Calculated properties

According to PBEsol, the silicon vacancy on the silicon-terminated (210) face of RuSi in the CsCl structure (ideal bulk truncation, energetically most favorable termination) (remark: the same calculation in r2SCAN missed its lab check on pure metals' adatoms; this ideal face wouldn't be stable in equilibrium) has a migration barrier parallel to [001] of 1.08 eV, a sum of formation and migration energies for diffusion along [001], stoichiometric composition at 300 °C of 1.42 eV, an Em (⊥ [001]) of 2.33 eV and an Arrhenius activation energy for diffusion (formation + migration) at right angles to [001], stoichiometric material at 300 °C of 2.67 eV.

According to HSE06, Gd substituting for La in hexagonal lanthanum(III) oxide (remark: r2SCAN misplaces the host's 4f levels; the host's gap may be too narrow; the carriers may be the host's own) has a (0/−) level relative to the valence band maximum of 4.97 eV and a (0/−) level's depth below the conduction band minimum of 0.30 eV.

According to r2SCAN, an H atom (neighbours In at 1.80 Å (which has 5 O), In at 1.97 Å (5 O), Zn at 2.13 Å (4 O); nearest O at 2.37 and 2.45 Å) at an O vacancy holding one H (charge +1; as H on metal; the missing O was bonded to 2 In and 1 Zn; nearest metals In at 1.8 Å, Zn at 1.9 Å, In at 2.1 Å, In at 3.3 Å and Zn at 3.4 Å) in amorphous In-Ga-Zn-O (In:Ga:Zn = 3:1:1) (remark: such values missed their lab check, which had only other elements; a learned potential made the glass; includes a lasting rearrangement of the glass) has a ²H NMR quadrupolar coupling parameter C_Q of 0.053 MHz and an EFG asymmetry parameter η of 0.25.

At the r2SCAN+rVV10//rev-vdW-DF2 level, cyclo[CH(CH2CH3)CH2CH2CH2CH2] adsorbed on Rh(211) (remark: the same calculation in rev-vdW-DF2 missed its lab check on binding energies; the slab's lower magnetic state isn't used) shows a harmonic-oscillator adsorption free energy at 10 Pa, 200 °C of -0.02 eV, a harmonic-oscillator adsorption free energy at 10 Pa, 300 °C of 0.24 eV and a harmonic-oscillator adsorption free energy at 10 Pa, 400 °C of 0.50 eV.

At the HSE06 level, interstitial Si in diamond cubic elemental silicon (space group Fd-3m) (charge +1, spin 1/2, about C3v symmetry, nucleus: Si with 4 Si at 2.38 to 2.39 Å, 2.79 Å from the atom with the most spin) (remark: this charge is never the stable one; the isotropic part lacks core polarization) shows a ²⁹Si HFC Axx (principal value of smallest magnitude) of -91.1 MHz, a ²⁹Si principal hyperfine coupling constant (intermediate in magnitude) of -92.4 MHz and a ²⁹Si principal hyperfine coupling constant of largest magnitude of -92.4 MHz.

According to ωB97M-V//ωB97X-D3(BJ), the gas-phase dissociative electron attachment e⁻ + TaPhF4 → TaPhF3⁻ + F (remark: not checked against measurements) has a thermochemical threshold Eth(0 K) of 4.68 eV.

According to LC-ωPBE-D3(BJ)/SMD//B3LYP-D4, oxidative attack by H2O2 on the Si–H bond of Si(OH)F2-H in water (with 3 extra water molecules treated explicitly, 1 mol L⁻¹ etchant, oxidation via a multistep mechanism) (remark: this method missed its lab check) has a ΔG‡(25 °C, largest rise from reactants or any earlier minimum) of 114.0 kJ/mol and a log10(k_Eyring/s⁻¹) per bond at 25 °C with 1 mol/L etchant of -7.2.

At the RPBE//r2SCAN+rVV10 level, the reaction Ru(chd)(CO)3 → RuC9H8O3* (in which its Ru-C bond parts; Ru(chd)(CO)3 = tricarbonyl(1,3-cyclohexadiene)ruthenium) on clean Pt(111) surface (supercell area of 1.07 nm²) (remark: not checked against measurements; its electronic state is in doubt) shows a reaction energy from the separated reactants to the adsorbed products of -0.17 eV.